DFT results

CrYO4 [I41/amd] | vdW-DF3-opt2 | μ_spin(Cr) 0.74 μ_B
CrF2 [P21/c] | RPBE | μ_spin(Cr) 3.03 μ_B; vs measured: ordered moment = 3.96 μB (for Cr, 4.2 K)